Simulation summary

## free-standing SnO$_2$(110) thin film (rutile, P42/mnm, 6 cation layers), p(2×1), clean surfaces, 1 Ge on Sn sites per 43 Å², dopants one cation layer below the surface
r2SCAN+rVV10 results
remark: this method missed its lab check
segregation energy of Ge from the film's middle, negative if favorable: -0.046 eV per Ge

## a free-standing (101) film of 6 cation layers cut from tetragonal (P42/nmc) Hf0.5Zr0.5O2, indexed on a 3.6 × 3.6 × 5.2 Å cell, Hf and Zr in alternate planes, with 2 H2O taken up on each face, doped with 1 Ge for Hf per 45 Å² cell, dopants in the second cation layer at the face with the higher vacuum level before doping
PBEsol on r2SCAN+rVV10 geometries results
remark: the same calculation in r2SCAN+rVV10 missed its lab check
segregation energy of Ge from the film's middle, negative if favorable: -0.214 eV per Ge